GGA-PBEsol predicts that Ti2Rh4NiPd (Cmmm) has a density of states within about 0.4 eV of the Fermi energy of 0.873 states/eV per atom and an enthalpy of mixing ΔH<sub>mix</sub> from the P4/mmm end members TiRh<sub>2</sub>Ni and TiRh<sub>2</sub>Pd of 3.942 meV/atom.
HSEsol predicts that a F<sub>N</sub> center in Ti<sub>2</sub>ZnN (#194) (substitution level 1/8) has a density of states within about 0.4 eV of the Fermi energy of 0.363 states/eV per atom.
SOGGA gives UAsS (#139) a density of states within about 0.4 eV of the Fermi energy of 1.693 states/eV per atom, a spin polarization ratio near the Fermi energy of 67.61 % and a maximum spin magnetic moment on a single atom of 1.963 Bohr magnetons. As measured, UAsS (ZrSiS type, P4/nmm) has an ordered moment of 1.2 μB (for U).
r2SCAN meta-GGA predicts that an Au<sub>Pt</sub> center (next to 8 Pt and 4 V) in TiVPt<sub>6</sub> (#123) (substitution level 1/24) has a density of states within about 0.4 eV of the Fermi energy of 0.609 states/eV per atom, a spin polarization ratio near the Fermi energy of 47.70 %, a total spin magnetic moment of the cell of 6.709 Bohr magnetons and a maximum spin magnetic moment on a single atom of 1.865 Bohr magnetons.
vdW-DF-cx gives a Bi<sub>Sn</sub> center (site 1 of 2) in Ni<sub>15</sub>Sn<sub>4</sub>Sb (#123) (x_Bi = 25%) (remark: doubtful: the average over energy may be far from the value at the Fermi level itself, and can even change the other way) a density of states within about 0.4 eV of the Fermi energy of 0.683 states/eV per atom.
PBEsol+SOC gives Ir4Al2InSn3 (Pm) a density of states within about 0.4 eV of the Fermi energy of 0.352 states/eV per atom.
MS1 gives Ba4SrSn3O12 (Im-3m) a density of states within about 0.4 eV of the Fermi energy of 0.781 states/eV per atom.
GGA-PBEsol predicts that a V<sub>Mg</sub><sup>0</sup> center (site 2 of 7) in Mg<sub>14</sub>NiSn (#38) (periodic cell with 32 atoms) has a density of states within about 0.4 eV of the Fermi energy of 0.410 states/eV per atom.
HSE06+D3(BJ) gives Ta<sub>2</sub>NbWS<sub>8</sub> (#187) a density of states within about 0.4 eV of the Fermi energy of 0.423 states/eV per atom.
GGA-PBEsol gives a neutral Se vacancy in NpAsSe (P4/nmm) (24-atom cell) a density of states within about 0.4 eV of the Fermi energy of 2.023 states/eV per atom, a spin polarization ratio near the Fermi energy of 89.28 %, a total spin magnetic moment of the cell of 30.52 Bohr magnetons and a maximum spin magnetic moment on a single atom of 3.471 Bohr magnetons.
rev-vdW-DF2 gives a V<sub>Ir</sub><sup>0</sup> center (next to 6 Ca and 3 Sn) in CaIrSn (#157) (periodic cell with 27 atoms) a density of states within about 0.4 eV of the Fermi energy of 0.496 states/eV per atom.
r2SCAN meta-GGA gives a neutral W vacancy in Ti3WAl2 (P4/mmm) (24-atom cell) a density of states within about 0.4 eV of the Fermi energy of 0.756 states/eV per atom.
r2SCAN meta-GGA predicts that ordered Sn<sub>0.5</sub>Ge<sub>0.5</sub> (#156) has a density of states within about 0.4 eV of the Fermi energy of 0.109 states/eV per atom.
HISS predicts that a Zn<sub>Ni</sub> center (next to 4 Ni and 8 Pt) in NiPt (#12) (substitution level 1/16) (remark: doubtful: the cells may be in different spin or electronic states, so their differences needn't come from the stated change) has a density of states within about 0.4 eV of the Fermi energy of 0.292 states/eV per atom, a spin polarization ratio near the Fermi energy of -14.82 %, a total spin magnetic moment of the cell of 18.54 Bohr magnetons and a maximum spin magnetic moment on a single atom of 1.436 Bohr magnetons.
HSE06 hybrid DFT gives a Se<sub>Zr</sub><sup>0</sup> center in WC-type ZrSe (#187) (periodic cell with 54 atoms) a density of states within about 0.4 eV of the Fermi energy of 0.188 states/eV per atom.
HSE12s predicts that Hf<sub>3</sub>GaC (#63) has a density of states within about 0.4 eV of the Fermi energy of 0.425 states/eV per atom.